DFT results

| Compound | Symmetry | Case | Theory | Remark | Result |
|---|---|---|---|---|---|
| gas-phase dissociative electron attachment e⁻ + PH2(OtBu) → PH(OtBu) + H⁻ | - | - | r2SCAN-D4//ωB97X-D3(BJ) | not checked against measurements | thermochemical threshold energy at 0 K 2.40 eV |
| In at the Σ7 (21-30)[0001] symmetric tilt grain boundary in hcp Ru | - | one solute atom per 0.61 nm² | RPBE | only its sign in r2SCAN was checked against measurements; the host has moments that may be an artifact | Rice-Wang change in the work of separation per solute atom (negative if embrittling) (solute left where the cleavage finds it) -0.61 eV |
| hexafluorobutadiene adsorbed on bare Co(0001) | - | undissociated, 1.19 molecules/nm² | rev-vdW-DF2 | the same calculation in r2SCAN+rVV10 missed its lab check | adsorption energy (negative if bound) -1.49 eV |
| amorphous SiBCN network in which 8% of the atoms are hydrogen (simulation cell Si28B24N54C8H10) | - | reaction Si-N + NH3 → Si-NH2 + H-N of one molecule with one Si-N bond, one site chosen for a low TS energy: bond length 1.71 Å, Si under attack bound to 2 N and 1 C, departing N bound to 3 Si at 112° and 114° from the bond | r2SCAN+rVV10 | this method missed its lab check on reaction energies; the glass is a bond-switching model; this glass's gap and easiest reactions may be those of defects; the attacked bond doesn't fully break | free energy of reaction (each gas at 1 bar, 25 °C) -0.37 eV; free energy of reaction (each gas at 1 bar, 400 °C) 0.28 eV; free energy of reaction (each gas at 1 bar, 900 °C) 1.11 eV |
| the transition state for diffusion of C into the stepped Ir(211) surface | - | 1.4 C atoms/nm², between its most stable site on the surface and that up to 2.15 Å deep | rev-vdW-DF2 | - | vibrational frequency of C in the fixed host (lower of two modes across the path) 455 cm⁻¹; vibrational frequency of C in the fixed host (higher of two modes across the path) 921 cm⁻¹ |
| Rb2Au3 | Immm | structure optimized with r2SCAN, axes chosen so that c > b > a | r2SCAN with spin–orbit coupling | - | mean Fermi velocity 9.72 ×10⁵ m/s |
| dissociative electron attachment to gas-phase GeBr2I yielding Br⁻ and GeBrI | - | - | r2SCAN-D4//ωB97X-D3(BJ) | not checked against measurements | thermochemical threshold energy at 0 K -1.53 eV |
| wurtzite AlN with 33.3% Gd on the cation sublattice | - | fully relaxed, single Al32Gd16N48 SQS | r2SCAN meta-GGA | the same calculation in r2SCAN+rVV10 missed its lab check | optical permittivity perpendicular to c 5.40; optical permittivity along c 5.44 |
| (110) face of rutile GeO2 without adsorbates | - | etch step *Ge + *OH + HF(g) → *Ge-F + H2O(g) (HF turning OH into H2O; once the site has reacted with 1 HF), surface unit cell of 1.07 nm² | r2SCAN+rVV10 | sensitive to the slab's thickness | length of the new Ge-F bond in the product 1.73 Å |
| N-adsorbed Al(111) (θ = 10.9 N/nm², initially adsorbate-free surface) | - | removal of one surface atom as Al(g), surface unit cell of 0.83 nm² | rev-vdW-DF2//r2SCAN+rVV10 | not checked against measurements; a rebuilt layer, which a real surface needn't reach; an upper bound | removal energy (at the easiest site found, with any ligands taken from the surface) 4.17 eV |
| amorphous In-Zn oxide (In:Zn = 1:1) | - | In atom (bonded to 6 O; to 5 O without the defect; 2.61 Å from the defect) at interstitial H (charge -1; as a hydroxyl; nearest metals Zn at 2.2 Å, Zn at 2.4 Å, In at 2.6 Å, In at 2.6 Å and In at 2.7 Å) | LAK on r2SCAN geometries | such values missed their lab check, which had only other elements; a learned potential made the glass; metals trap two of the electrons, and in HSE06 such forms are almost never as stable as charge +1; includes a lasting rearrangement of the glass | quadrupole coupling C_Q of ¹¹⁵In -152 MHz |
| bare TiN(100) | - | reaction [C6H6N]* + MoO2Br2 → Br* + [C6H6N]MoO2Br at a full inhibitor layer of aniline (bound by aniline → C6H6N* + ½ H2; 4.5 per nm²), 1.78 nm² cell, gas at 10 Pa | transition-state theory on r2SCAN+rVV10 | not checked against measurements; from a constrained structure, not a true saddle; in the adsorbed product the ligand only bridges to the surface; its electronic state is in doubt; other bonds change too; the top may be a constrained point on the way into the layer; with estimated vibrations | log10 of the net rate per site in s⁻¹, ignoring competing reactions (250 °C) -17.2; log10 of the net rate per site in s⁻¹, ignoring competing reactions (400 °C) -13.8; log10 of the net rate per site in s⁻¹, ignoring competing reactions (550 °C) -11.6 |
| (110)-oriented silicon in which every top surface atom carries one H atom | - | etch step (*Si)(*SiH)SiH2 + H(g) → (*Si)SiH3 + *SiH• (H• breaking the Si-Si chain bond; once the site has reacted with 1 H2), 1.25 nm² supercell | r2SCAN+rVV10 | other bonds change too | zero-point correction to the reaction energy (from the separated reactants to the product) 0.10 eV |
| oxygen interstitial (O_i) in amorphous InGaZnO4 | - | at a site where it rests at charge 0 as a peroxide ion, with O bonded to Ga at 2.05 Å, and O bonded to In at 2.15 Å, In at 2.21 Å, In at 2.65 Å, Fermi level at the conduction band minimum, against ½O2 | DD-PBE0 | a learned potential made the glass; not checked against measurements, and a related check on crystals missed; one site in one model | formation energy (charge 0) 1.06 eV; formation energy (charge -2) -1.26 eV |
| [Au(NH2OH)(H2O)]⁺ in aqueous solution | - | linear, singlet, ligand bound by 1 amine N, protonated at O on N; ligand, in any protonation state: hydroxylamine | ωB97M-V/SMD//B3LYP-D4 with 12 explicit outer waters | - | total intrinsic atomic orbital charge on the outer waters 0.34 e |
| gaseous Ru(acac)3 | - | name: tris(acetylacetonato)ruthenium | r2SCAN-D4//ωB97X-D3(BJ) | not checked against measurements | vertical ionization energy 6.24 eV; adiabatic ionization energy 6.09 eV; vertical electron affinity 1.42 eV; adiabatic electron affinity 1.57 eV; anion vertical detachment energy 1.70 eV |
| reaction Ti(CH3)2(Cp)* → Ti(CH3)2* + (Cp)* on Al-terminated Al3Ti(110) | - | - | harmonic transition-state theory on RPBE//rev-vdW-DF2 | only an estimate, as no saddle converged | log10 of the forward rate constant in s⁻¹ (200 °C) 0.0; log10 of the forward rate constant in s⁻¹ (300 °C) 2.2; log10 of the forward rate constant in s⁻¹ (400 °C) 3.8; log10 of the backward rate constant in s⁻¹ (300 °C, per site at unit coverages) 4.9 |
| gaseous tantalum pentabromide (TaBr5) | - | Br atom (bonded to Ta; Br-Ta 2.48 Å; one of 2 alike), isolated gas-phase molecule | RPBE ΔSCF on r2SCAN+rVV10 geometries | its lab check passed, but lacked some of these elements | core-level Br 3d5/2 binding energy (from the vacuum level, calibrated to one measured line) 75.48 eV; core-level Br 3d5/2 binding-energy shift (relative to Br bonded to H in gaseous HBr) -1.88 eV |
| amorphous Ga2O3 | - | O atom (bonded to 3 Ga at 1.78 to 1.94 Å), no defects, quench #3 | HSE06 on r2SCAN geometries | such values missed their lab check; a learned potential made the glass | quadrupole coupling C_Q of ¹⁷O 6.30 MHz |
| gas-phase reaction InCp + NH3 → In(NH2) + CpH | - | - | transition-state theory on CCSD(T)//PBE0-D3(BJ) | not checked against measurements; the saddle lies below the separated products; the barrier from the reactants' complex may be much higher | log10 of the rate per molecule in s⁻¹ under 100 Pa of the co-reactant (200 °C) -9.6; log10 of the rate per molecule in s⁻¹ under 100 Pa of the co-reactant (300 °C) -7.4; log10 of the rate per molecule in s⁻¹ under 100 Pa of the co-reactant (400 °C) -5.8 |
| hydroxylated monoclinic ZrO2 (-111) surface with a bridging OH density of 4.5 nm⁻² | - | reaction SiMe2(NMe2)2 → SiMe2(NMe2)* + NMe2* (SiMe2(NMe2)2 = bis(dimethylamino)dimethylsilane), 1.33 nm² surface unit cell | ωB97M-V//r2SCAN+rVV10 | r2SCAN+rVV10 missed its lab check on barriers; a lower path may exist | transition-state energy (relative to the separated reactants) 0.05 eV |
| Be-Hf co-doped h-BN-like AlN (4.17% Be, 4.17% Hf of cation sites), constrained to be planar | - | fully relaxed, single Al44Be2Hf2N48 SQS | r2SCAN+rVV10 | - | effective coordination number of Al 4.6; mean bond length of Al 1.944 Å; effective coordination number of Be 3.8; mean bond length of Be 1.871 Å; effective coordination number of Hf 4.8; mean bond length of Hf 2.062 Å |
| wurtzite AlN with 41.7% Sc on the cation sublattice | - | (0001) growth plane, +2% biaxial strain, disorder represented by a single quasi-random Al28Sc20N48 supercell | DFT (PBEsol) | not checked against measurements | static permittivity perpendicular to c (at fixed strain) 10.65; static permittivity along c (at fixed strain) 20.60 |
| PdAsSe | P213 | relaxed using the r2SCAN functional | r2SCAN meta-GGA | - | product ρλ of resistivity and mean free path (constant mean free path) 17.5 ×10⁻¹⁶ Ω m² |